formula, symmetry, method, result
C1 Hg1 N2, "R-3m, rhombohedral", HSE06, density 7.031 g/cc; nearest-neighbor distance averaged over all atoms 1.530 angstrom; unit cell dimension a 3.684 angstrom; cell parameter along the c axis 14.51 angstrom; mean Hg-site bond distance (CN = 6) 2.437 angstrom
Sr-Pd-Zn compound SrPdZn4, "F-43m, cubic", r2SCAN, density 7.383 g/cc; nearest-neighbor distance averaged over all atoms 2.742 angstrom; unit cell dimension a 7.428 angstrom; mean Zn-site bond distance (CN = 6) 2.626 angstrom